Simulation summary

* Fe2B (I4/mcm), (100) surface, 10.0 Å film: GGA-PBEsol net magnetic moment μ 1.21 μ_B/atom